## the aqueous half-reaction [MoOF2(OH)2]⁻ + H2O + e⁻ ⇌ [MoF2(OH)4]²⁻
PBE0-D3(BJ)/SMD//B3LYP-D4 with no outer waters and a literature proton hydration energy results
remark: the same calculation in ωB97M-V/SMD missed its lab check; the method's mean absolute error on like measurements is 0.38 V
standard reduction potential vs. SHE: -1.43 V